r2SCAN+U gives Rb₂KUF₆ (P2₁/c) a quadrupole coupling size (K) of 1.31 MHz and a highest NQR line (K) of 0.655 MHz.

r2SCAN predicts that ScNbZn6 (P4/mmm) has a states at the Fermi level per eV per atom of its element (Sc 3d) of 1.26, a states at the Fermi level per eV per atom of its element (Nb 4d) of 1.50 and a states at the Fermi level per eV per atom of its element (Zn 3d) of 0.015.